DFT results

When ordered Ga2SeTe0.5S1.5 (P1) is calculated with r2SCAN meta-GGA, the hole effective mass m_h* harmonically averaged over directions is 0.822 m_0, the max. Γ phonon freq. (computed cell) is 329.0 cm⁻¹ and the enthalpy of mixing ΔH_mix from the Imm2 end members Ga2SeTe2 and Ga2SeS2 is 23.62 meV per atom.
We ran vdW-DF3-opt1 on CuSbAs2 (I-42d) and found that its average DOS within approximately ±0.2 eV of the Fermi level is 0.153 states/eV per atom.
We ran r2SCAN meta-GGA on NaGeSb (P63mc) ((0001) in-plane biaxial strain of +2%) (remark: doubtful: the gap is so narrow that the bands may be crossed or inverted) and found that its calculated bandgap energy is 0.1 eV.
When CaLa2Zn (P4/mmm) is calculated with mBEEF, the E_form is -0.1 eV atom⁻¹.
We ran HSE06 hybrid DFT on EuAgSeF (P4/nmm) (+1% uniaxial strain parallel to [110]) and found that its highest spin moment of any atom is 6.875 μ_B, its energy difference ΔE with respect to the unstrained lattice is 0.400 meV per atom and its uniaxial stress (tension positive) is 0.631 GPa.
We ran HSE06 hybrid DFT on tetra-auricupride (AuCu) (+1% uniaxial strain parallel to [100]) (remark: doubtful) and found that its energy difference ΔE with respect to the unstrained lattice is 0.860 meV per atom.
When In5GaP6 (P3m1) is calculated with PET-MAD-S 1.6 (machine-learned potential), the Voigt–Reuss–Hill shear modulus is 32.75 GPa, the VRH Young's modulus is 84.43 GPa, the C11 is 111.9 GPa, the C12 is 49.55 GPa, the C13 is 34.36 GPa and the C33 is 140.4 GPa.
When BaAu3B2 (P6/mmm) is calculated with r2SCAN meta-GGA, the calculated bandgap energy is 0.0 eV.
When MgNi5 (Cmmm) is calculated with GGA-PBEsol (remark: without LO-TO splitting), the ω_max(Γ) is 362 cm⁻¹.
When CdZn4Te5 (I-4m2) is calculated with B3PW91, the calculated min. direct gap is 2.218 eV.
We ran GGA-PBEsol on Ru2Cu2Co (Immm) (on the lattice of Ru2Rh2Co) and found that its wavenumber of the lowest-lying optical phonon at the Brillouin zone centre (negative if imaginary) is 100.3 cm⁻¹.
We ran GGA-PBEsol on Ba2Pb3SnS6 (C2) (remark: doubtful: the cell and its end members may not have kept one structure) and found that its enthalpy of mixing ΔH_mix from the C2/m end members Ba5SnS6 and Pb5SnS6 is 0.129 meV per atom.